DFT results

transition-state theory on r²SCAN+rVV10 gives the reaction [C5H15N2Si]* + Ru(tmm)(CO)3 → [C5H15N2Si]Ru(tmm)(CO)2* + CO (Ru(tmm)(CO)3 = tricarbonyl(trimethylenemethane)ruthenium) at a full inhibitor layer of tris(dimethylamino)(methyl)silane (bound by SiMe(NMe2)3 + H* → SiC5H15N2* + C2H7N; 1.4 per nm²), less one molecule per cell, on non-crystalline SiO₂ with 4.1 surface OH groups per square nanometer (1.45 nm² slab cell, gas phase at 10 Pa) (remark: not checked against measurements; an unconfirmed saddle; one patch of a glass that a learned potential made; the slab has a lower form; with estimated vibrations) a log10 of the net rate per site in s⁻¹, ignoring competing reactions (150 °C) of -22.7, a log10 of the net rate per site in s⁻¹, ignoring competing reactions (250 °C) of -18.6 and a log10 of the net rate per site in s⁻¹, ignoring competing reactions (350 °C) of -15.8.